The F–F complex (F_{O}–F_{i}) in monoclinic ZrO2 [P2_1/c] (charge -1, spin 1/2, on the O site with 3 Zr at a mean 2.09 Å, about C1 symmetry, nucleus: Zr with 7 O at 2.05 to 2.21 Å, 4.08 Å from the atom with the most spin) was studied in DD-PBE0 on HSE06 geometries (remark: hardly checked against measurements for such a metal; the orbital term is left out, and may be large; the isotropic part lacks core polarization), where its ⁹¹Zr anisotropic hyperfine coupling constant b (A∥ = a + 2b) equals 0.58 MHz.